| Formula | Case | Theory | Remark | Result |
|---|---|---|---|---|
| N2* → 2 N* on CN-precovered Mo(110) (5.3 CN/nm²) | periodic surface cell of 1.12 square nanometres | r2SCAN+rVV10//rev-vdW-DF2 | the same calculation in rev-vdW-DF2 missed its lab check on clean surfaces' barriers; the layer rearranges into a higher form than its reference, and a lower one may exist | energy barrier for the surface reaction from the adsorbed initial state 0.89 eV; Ea of the reverse step, with the products adsorbed apart as the reference 2.92 eV; TS energy shift, covered minus clean surface, gas-referenced 1.10 eV |
| reaction Ti(CH3)Cp2* → Ti(CH3)(Cp)* + (Cp)* on Al-terminated Al3Ti(110) | - | optB88-vdW//rev-vdW-DF2 | the same calculation in rev-vdW-DF2 missed its lab check; DFT didn't follow the whole path | energy barrier for the surface reaction from the adsorbed initial state 1.24 eV |
| CH3OH* dissociation to CH3* + OH* on β-Mo2N(001) (Mo/N termination) | - | RPBE//rev-vdW-DF2 | - | energy barrier for the surface reaction from the adsorbed initial state 1.40 eV; ETS − E(gas-phase reactant) 1.07 eV |
| the reaction H2* → 2 H* on Ir(111) precovered with 13.6 F per nm² | 1.03 nm² cell | rev-vdW-DF2 | this method missed its lab check on clean surfaces' barriers | energy barrier for the surface reaction from the adsorbed initial state 0.28 eV; Ea of the reverse step, with the products adsorbed apart as the reference 0.34 eV; ETS − E(gas-phase reactant) -0.57 eV |
| the reaction Al(hfac)(CH3)* → Al(CH3)* + hfac* on Ru(0001) | hfac: hexafluoroacetylacetonate | r2SCAN+rVV10//rev-vdW-DF2 | the same calculation in rev-vdW-DF2 missed its lab check | energy barrier for the surface reaction from the adsorbed initial state 1.31 eV |
| surface reaction CH3CHO_ads → CH2CHO_ads + H_ads on single-crystal Cu(111) | - | optB88-vdW//rev-vdW-DF2 | the same calculation in rev-vdW-DF2 missed its lab check | energy barrier for the surface reaction from the adsorbed initial state 1.06 eV; ETS − E(gas-phase reactant) 0.65 eV |
| the reaction Mo(Cp)* → Mo(cyclo[CCHCHCHCH])* + H* on Si-terminated Mo3Si(110) | - | RPBE//rev-vdW-DF2 | - | energy barrier for the surface reaction from the adsorbed initial state 1.82 eV |
| Ti(HF)NF3(ads) → TiNF3(ads) + HF(ads) on mixed-terminated (N/Ti) TiN(100) | - | r2SCAN+rVV10//rev-vdW-DF2 | the same calculation in rev-vdW-DF2 missed its lab check; freeing the products takes more than this barrier; a reactant or product has no intact minimum | energy barrier for the surface reaction from the adsorbed initial state 0.45 eV |
| reaction Si2H6* → SiH3SiH2* + H* on Si-terminated CoSi2(111) precovered with 6.3 CH2CHCH2 per nm² | periodic surface cell of 1.12 square nanometres | RPBE//rev-vdW-DF2 | the surface itself rearranges; the search may have missed a lower arrangement of the layer; the barrier may be too low, as DFT didn't follow the whole path; a lower path may have been missed; the reactant is unbound in this method, so this means little | energy barrier for the surface reaction from the adsorbed initial state 2.63 eV |
| reaction Ti(cyclo[CCHCHCHCH])(Cp)* → Ti(Cp)* + cyclo[CCHCHCHCH]* on Si-terminated C54-TiSi2(111) | - | r2SCAN+rVV10//rev-vdW-DF2 | the same calculation in rev-vdW-DF2 missed its lab check | energy barrier for the surface reaction from the adsorbed initial state 1.11 eV |
| conversion of the adsorbed aluminum complex Al(acac)Cl2 to AlCl2* and acac* on IrAl(110) terminated by a plane of aluminum and iridium atoms | acac: acetylacetonate | rev-vdW-DF2 | this method missed its lab check | energy barrier for the surface reaction from the adsorbed initial state 0.97 eV; ETS − E(gas-phase reactant) -0.84 eV |
| the reaction Ir(CH2CHCH2)(CH2CCH2)* → Ir(CH2CHCH2)* + CH2CCH2* on Si-terminated IrSi(011) (axes b < a < c) | - | rev-vdW-DF2 | this method missed its lab check | energy barrier for the surface reaction from the adsorbed initial state 0.86 eV |
| the reaction CH2NC* → CH2* + CN* on Si-terminated MnP-type RhSi(011) (axes b < a < c) | - | rev-vdW-DF2 | this method missed its lab check | energy barrier for the surface reaction from the adsorbed initial state 1.41 eV |
| surface reaction CHCHCHC_ads → CCHCHC_ads + H_ads on single-crystal Rh(211) | - | RPBE//rev-vdW-DF2 | - | energy barrier for the surface reaction from the adsorbed initial state 0.65 eV |
| the reaction Al(CH3CH(CH2)CH3)2Cl* → Al(CH3CH(CH2)CH3)2* + Cl* on Al-terminated RuAl(100) | - | rev-vdW-DF2 | this method missed its lab check | energy barrier for the surface reaction from the adsorbed initial state 0.48 eV; ETS − E(gas-phase reactant) -1.56 eV |
| the reaction AlH(CH3)2Br* → AlH(CH3)2* + Br* on Al-terminated γ-TiAl(110) | - | r2SCAN+rVV10//rev-vdW-DF2 | the same calculation in rev-vdW-DF2 missed its lab check; a bond is so stretched that an adsorbate may be little more than its pieces; the barrier may be far too high, as the path may not begin at the reactant's lowest pose; an earlier saddle may be higher; the slab's lower magnetic state isn't used | energy barrier for the surface reaction from the adsorbed initial state 0.69 eV |
| cyclo[CH2CH2CH2CH2CH2]* → cyclo[CH2CH2CH2CH2CH]* + H* on Al/Ni-terminated NiAl(110) | - | RPBE//rev-vdW-DF2 | the reactant is unbound in this method, so this means little | energy barrier for the surface reaction from the adsorbed initial state 1.64 eV |
| the reaction CH2CHCCH* → CHCHCCH* + H* on Ni/Si-terminated NiSi(010) (axes b < a < c) | - | r2SCAN+rVV10//rev-vdW-DF2 | the same calculation in rev-vdW-DF2 missed its lab check | energy barrier for the surface reaction from the adsorbed initial state 1.01 eV; ETS − E(gas-phase reactant) -2.91 eV |
| loss of one H atom from adsorbed CHNH to the surface, forming HCN* and H*, on Al-terminated CuAl2(001) (θ phase) | - | RPBE//rev-vdW-DF2 | - | energy barrier for the surface reaction from the adsorbed initial state 1.66 eV |
| reaction CN* → C* + N* on Si-terminated TiSi(210) (axes b < c < a) | - | rev-vdW-DF2 | this method missed its lab check | energy barrier for the surface reaction from the adsorbed initial state 1.56 eV |
| Al(CH3)3(ads) → Al(CH3)2(ads) + CH3(ads) on mixed-terminated (Al/Co) CoAl(110) | - | optB88-vdW//rev-vdW-DF2 | the same calculation in rev-vdW-DF2 missed its lab check; it probably has a faster way to split; DFT didn't follow the whole path | energy barrier for the surface reaction from the adsorbed initial state 0.08 eV; ETS − E(gas-phase reactant) -1.12 eV |
| reaction Co(CH3NC(CH3)NCH2)* → Co* + CH3NC(CH3)NCH2* on Co/Si-terminated CoSi(100) precovered with 6.8 SiCl per nm² | periodic surface cell of 1.17 square nanometres | rev-vdW-DF2 | this method missed its lab check on clean surfaces' barriers; the layer has a lower arrangement that the search missed; the saddle has no imaginary mode on a rigid slab; the layer rearranges into a lower form than its reference | energy barrier for the surface reaction from the adsorbed initial state 0.21 eV |
| transfer of N(CH3)2 from adsorbed Al(N(CH3)2)Br to the Al-terminated Al3Ta(110) surface leaving adsorbed AlBr | - | RPBE//rev-vdW-DF2 | - | energy barrier for the surface reaction from the adsorbed initial state 1.08 eV |
| SiI3N(CH3)2* → SiI2N(CH3)2* + I* on the Si-terminated tetragonal MoSi2(112) surface | - | r2SCAN+rVV10//rev-vdW-DF2 | the same calculation in rev-vdW-DF2 missed its lab check | energy barrier for the surface reaction from the adsorbed initial state 0.42 eV; ETS − E(gas-phase reactant) -0.79 eV |
| surface reaction H2O_ads → OH_ads + H_ads on single-crystal W(110) | - | optB88-vdW//rev-vdW-DF2 | the same calculation in rev-vdW-DF2 missed its lab check | energy barrier for the surface reaction from the adsorbed initial state 0.50 eV; ETS − E(gas-phase reactant) -0.22 eV |
| fragmentation of surface-bound Al(N(CH3)2)(Cp) into the adsorbates Al(Cp) and N(CH3)2 on RhAl(110) terminated by aluminum and rhodium | - | optB88-vdW//rev-vdW-DF2 | the same calculation in rev-vdW-DF2 missed its lab check | energy barrier for the surface reaction from the adsorbed initial state 0.63 eV |
| reaction Pt(MeCp)(CH2)(CH3)2* → Pt(MeCp)(CH3)2* + CH2* on Pt(111) | - | optB88-vdW//rev-vdW-DF2 | the same calculation in rev-vdW-DF2 missed its lab check | energy barrier for the surface reaction from the adsorbed initial state 0.28 eV |
| H atom transfer from adsorbed SiHCl3 to the Si-terminated NbSi2(10-12) surface, leaving SiCl3* | - | rev-vdW-DF2 | this method missed its lab check; the saddle is mainly another motion than the bond's breaking | energy barrier for the surface reaction from the adsorbed initial state 0.14 eV; ETS − E(gas-phase reactant) -0.26 eV |
| reaction Ni(acac)* → Ni* + acac* on Ni(111) | acac: acetylacetonate | rev-vdW-DF2 | this method missed its lab check | energy barrier for the surface reaction from the adsorbed initial state 0.71 eV |